Within N12, Ta3W3Mo2 (Cmm2) (remark: doubtful: it includes the strain energy of another functional's geometry) is found to have a formation energy of -0.05 eV/atom.
AuAg2InSn4 (P-3m1) was studied in r2SCAN meta-GGA, where its formation energy equals 0.05 eV/atom.